DFT results

| Compound | Theory | Remark | Spread (1σ) of the +1/0 defect transition level over sites [eV] | Spread (1σ) of the 0/-1 defect transition level over sites [eV] | Standard deviation over sites of the (+1/0) transition level above the valence band maximum [eV] | Standard deviation over sites of the (0/-1) transition level above the valence band maximum [eV] |
|---|---|---|---|---|---|---|
| nitrogen-on-oxygen substitutional defect in InGaZnO4 (amorphous) | DD-PBE0 | a learned potential made the glass; not checked against measurements, and a related check on crystals missed; a single hole may be bound too weakly | 0.39 | 0.32 | 0.41 | 0.33 |